The initial uptake of tetrakis(dimethylamido)hafnium after the inhibitor bis(dimethylamino)dimethylsilane (100 Pa; a full layer wherever it stays) on natively oxidised tungsten (modelled by amorphous WO3 with 4.1 OH per square nanometre) against amorphous HfO2 with 6.7 OH per square nanometre (precursor at 10 Pa) was studied in transition-state theory on rev-vdW-DF2//r²SCAN+rVV10 (no better than guessing on published processes) (remark: this method missed its lab check on sticking probabilities; first steps on ideal surfaces, not a film's selectivity; one patch of a glass that a learned potential made; the limits are for a further step that takes 1 s or no time; this approach missed its lab check on selectivity; uptake on HfO2 is rough; uptake on oxidised W is rough), where its lower limit of log10(uptake rate on oxidized W / uptake rate on HfO2) at 150 °C equals -8.6, its lower limit of log10(uptake rate on oxidized W / uptake rate on HfO2) at 250 °C equals -6.6, its lower limit of log10(uptake rate on oxidized W / uptake rate on HfO2) at 350 °C equals -5.3, its upper limit of lg(R_W,ox/R_HfO2) at T = 150 °C equals -1.0, its upper limit of lg(R_W,ox/R_HfO2) at T = 250 °C equals -0.4 and its upper limit of lg(R_W,ox/R_HfO2) at T = 350 °C equals 0.0.

the gas-phase dissociative electron attachment e⁻ + MoH(CO)2 → MoH(CO)⁻ + CO was studied in r²SCAN-D4//ωB97X-D3(BJ) (remark: not checked against measurements; a ground state's spin is unsure), where its thermodynamic threshold energy at 0 K equals 0.96 eV.

an isolated pair of neutral Y and Cs atoms (lowest electronic state found, spin-unrestricted) was studied in scalar-relativistic r²SCAN, where its expectation value of S² at a separation of 1.4 Å equals 6.01, its expectation value of S² at a separation of 1.5 Å equals 1.01, its expectation value of S² at a separation of 1.6 Å equals 1.01, its expectation value of S² at a separation of 1.8 Å equals 2.20, its expectation value of S² at a separation of 2 Å equals 2.05 and its expectation value of S² at a separation of 2.2 Å equals 2.04.

A Pb dopant on a Mo site in 2H-molybdenum(IV) sulfide (with the pure elements as reservoirs) was studied in rev-vdW-DF2 with HSE06 band edges (remark: not checked against measurements), where its defect formation enthalpy with the Fermi energy at midgap equals 6.25 eV and its most stable charge state with the Fermi level at midgap equals -1 e.

chlorine incorporated in place of oxygen in a low-density amorphous InGaZnO4 network (mass density 5.53 g/cm³) (charge -1, as a chloride ion, with two electrons trapped near it, with Cl bonded to In at 2.49 Å) was studied in r²SCAN (remark: a learned potential made the glass; the ion has left its site, so it's more like an interstitial near a neutral vacancy; in a larger cell the conduction band may take its electrons), where its highest harmonic LVM wavenumber of the defect in a rigid host equals 256 cm-1 and its AIM charge q(Cl) of that atom equals -0.71 e.

Ti(N(CH3)2)2(HCl)(NH2)Cl adsorbed on N/Ti-terminated TiN(100) was studied in RPBE//rev-vdW-DF2 (remark: the same calculation in rev-vdW-DF2 missed its lab check), where its ΔE_form, energy zero set by solid Ti and CH4, NH3, HCl and H2 gases equals 1.30 eV.

Within GGA-PBEsol, Mg-doped wurtzite ZnO with Mg on 16.7% of cation sites (stress-free, one quasi-random Zn40Mg8O48 cell) (remark: not checked against measurements) is found to have a stiffened longitudinal acoustic velocity along c of 6.52 km/s.

monoclinic (P21/c) HfO2 with La on 3.12% of the cation sites and F on 1.56% of the anion sites (stress-free, one quasi-random Hf31LaO63F cell) was studied in GGA-PBEsol (remark: not checked against measurements), where its tr(ε_∞)/3 equals 4.92.